reaction Ru(CH₂CHCHCH₂)(CO)₃* + O* → Ru(CH₂CHCHCH₂)(CO)₂* + CO₂* on the Ru(0001) surface by harmonic transition-state theory on RPBE//rev-vdW-DF2 (remark: the saddle is only one stage's, and another may be higher; DFT didn't follow the whole path) → 200 °C forward rate constant per site at unit coverages, log10(k/s⁻¹) -8.4, 300 °C forward rate constant per site at unit coverages, log10(k/s⁻¹) -4.5, 400 °C forward rate constant per site at unit coverages, log10(k/s⁻¹) -1.8, common logarithm of the rate constant of the back reaction in s⁻¹ per site, at 300 °C and unit coverages 5.1
the reaction MoHCp2* → MoCp2* + H* on Mo(321) by harmonic transition-state theory on rev-vdW-DF2 (remark: this method missed its lab check on barriers) → log10 of the forward rate constant in s⁻¹ at 200 °C 12.5, log10 of the forward rate constant in s⁻¹ at 300 °C 12.5, log10 of the forward rate constant in s⁻¹ at 400 °C 12.6, common logarithm of the rate constant of the back reaction in s⁻¹ per site, at 300 °C and unit coverages 10.3